{"formula": "tetragonal ordered Sn0.5Ge0.5", "sg": "I-4m2, #119", "case": "+3.6% uniaxial strain along [110]", "xc": "PET-OMAD-S (machine-learned potential)", "strain energy [meV per atom]": 6.248, "uniaxial stress (+ tensile, − compressive) [GPa]": 2.470}
{"formula": "trigonal silicon carbide (SiC)", "sg": "P3m1, #156", "measured": "SiC (3C, F-43m): formation enthalpy -62.7 kJ/mol (298 K)", "xc": "PET-OMat-S (machine-learned potential)", "formation energy per atom [eV/atom]": -0.26}